Simulation summary

PBEsol gives a lithium substitutional on gold in LaAu in Cmcm, no. 63 (biaxial ε$_∥$ = -0.5% on (001), doping level 1/12) a lattice constant a of 3.912 Å, a lattice constant b of 11.31 Å, a lattice constant c of 4.809 Å, a mean distance from the doped site to its 9 nearest neighbours of 3.156 Å and a change in volume per atom of 0.442 %.
PBE+D3(BJ) predicts that HfZrS2Te2 in Pm has a lattice constant a of 6.486 Å, a lattice constant b of 3.721 Å and a lattice constant c of 12.74 Å.